Compound  Space group  Case  Method  Remark  Total magnetic moment per atom [μB/atom]
Ga2Fe6EuGe4  P6/mmm, #191  -  PBE+U  -  0.24
Ni3FeB3  Cc, #9  +1.6% (001) biaxial strain, out-of-plane dimension fixed  GGA-PBE  -  0.19
ordered Co2Ge0.5Si0.5  C2/m, #12  same cell size and shape as Pt4GeSi  GGA-PBEsol  -  0.51
Co3SeSi2S  R3m  -  GGA-PBEsol  -  0.04
VCoPb2O6  Pmm2, #25  -  GGA-PBEsol  -  0.40
ordered Ta0.25Nb0.75Co2  P3m1, #156  AFM, alternating (11-20) planes  GGA-PBEsol  doubtful  0.19
Mn2CoPd  P4/mmm  -1% uniaxial strain along [001]  GGA-PBEsol  -  2.24
Co2Ge  Pnma, #62  +1% isotropic strain within the (010) plane  vdW-DF2  -  0.35